Computed values

SeSn2Te3 (space group No. 6) by PET-MAD-S 1.6 (machine-learned potential) → average volume per atom 32.7 Å³/atom